VOF2 [Cc, No. 9]; r2SCAN+U; volume: 12 Å3/atom